Simulation summary

With rev-vdW-DF2//r2SCAN+rVV10, we obtain for Cl2 on a Ge(100)-(2×1) slab whose dimers each hold one OH and one H, with all OH on the same side of the row (molecularly adsorbed at 0.78 per nm²) (remark: not checked against measurements; at best metastable, as a reacted form is lower in r2SCAN+rVV10) an adsorption energy E_ads (negative = exothermic) of -0.47 eV.

Calculations on gaseous triaz (name: the neutral radical of the 1,3-diisopropyltriazenido ligand) with G0W0@ωB97X-D3(BJ)//ωB97X-D3(BJ) (remark: not checked against measurements) yield a BE of occupied level 19 (levels counted from the highest, degeneracies grouped) of 18.0 eV, a BE of occupied level 20 (levels counted from the highest, degeneracies grouped) of 19.5 eV, a BE of occupied level 21 (levels counted from the highest, degeneracies grouped) of 20.8 eV, a BE of occupied level 22 (levels counted from the highest, degeneracies grouped) of 22.6 eV, a BE of occupied level 23 (levels counted from the highest, degeneracies grouped) of 24.6 eV and a BE of occupied level 24 (levels counted from the highest, degeneracies grouped) of 25.6 eV.

With LAK with a full core hole on r2SCAN geometries, we obtain for an O atom (neighbours In at 2.06 Å (which has 4 O), In at 2.21 Å (5 O), In at 2.21 Å (6 O), In at 2.37 Å (6 O); 2.76 Å from the defect) at an O vacancy (charge +2; the missing O was bonded to 4 In; nearest metals In at 2.2 Å, In at 2.4 Å, In at 2.5 Å, In at 2.5 Å and In at 3.0 Å) in non-crystalline In–Ga–Zn oxide with [In]:[Ga]:[Zn] = 3:2:1 (remark: such values missed their lab check; a learned potential made the glass) an O K-edge absorption onset shift relative to the same atom without the defect of -1.43 eV and an O K-edge absorption centroid shift relative to the same atom without the defect of 0.18 eV.

Calculations on the band of the antisymmetric Si-C stretch of CH3 bonded to Si (mixed with the rock of CH3 bonded to Si; one mode per cell) at the reacting site after the step O-H* + SiMe3(NMe2) → O-SiMe3* + HNMe2 on hydroxylated (111) surface of bixbyite In2O3 with a bridging OH density of 3.4 nm⁻² (cell covering 1.8 square nanometres) with r2SCAN+rVV10 (remark: such values missed their lab check in r2SCAN+rVV10; noisy force constants; the product may have lower forms) yield a harmonic frequency ω of 686 cm⁻¹ and a harmonic frequency of the deuterated isotopologue (D replacing H) of 560 cm⁻¹.

Calculations on the complex formed by hafnium at the zirconium position and lanthanum at the zirconium position (HfZr–LaZr) in baddeleyite (ZrO2) (charge 0, spin 1/2, about C1 symmetry, nucleus: Hf with 7 O at 2.02 to 2.50 Å, part of the defect, 2.04 Å from the atom with the most spin) with HSE06 (remark: a lower, rearranged state exists; the isotropic part lacks core polarization) yield an A_iso(¹⁷⁷Hf) of -22.0 MHz and a ¹⁷⁷Hf anisotropic hyperfine parameter b (A∥ = a + 2b) of -0.90 MHz.

With HSE06, we obtain for O interstitial near the interface of SiO2 and Si0.5Ge0.5(001) strained to Si (8.6 Å into the Si0.5Ge0.5 from interface 1, bonded to 2 Si at charge 0, Fermi level at the VBM of Si0.5Ge0.5, against O2 molecules) (remark: one site in one model; not converged with the cell's size; not checked against measurements) a defect formation energy in charge state 0 of -2.86 eV.

Calculations on a dangling bond on an As atom bonded to one Al, one Ga and one In, near the interface of Al2O3 with As-terminated In0.5Ga0.5As(001) (1.1 Å into the In0.5Ga0.5As from interface 1, the upper As-terminated (001) face of In0.5Ga0.5As against Al2O3, total charge 0, reaction: among the atoms of As-H + HF, a step that breaks As-H, Al-O and F-H and forms As-As, O-Al, O-Al, Al-O, Al-O and H-H) with HSE06 (remark: one path at one site in one model; an end point may not be fully relaxed; may include a change elsewhere in the stack; not checked against measurements) yield a relative energy of the initial configuration (zero: neutral passivated defect alone + gaseous HF) of 0.43 eV and an energy of the final state with respect to the neutral passivated site alone and a free HF molecule of -0.98 eV.

Calculations on a single Co adatom on two layers of pseudomorphic Ni on Co(0001) with RPBE (remark: the added element's arrangement is assumed) yield a d(ad–Ni), shortest, most stable site of 2.27 Å, a had at the global-minimum site (zero at the clean surface's outermost atom) of 1.72 Å, a net Bader charge at the lowest-energy adsorption site of 0.19 e, a magnitude of the Hirshfeld atomic spin population N↑ − N↓ of the adatom at the minimum-energy site of 2.22 μB and a hcp-site energy referenced to the fcc site of -0.037 eV.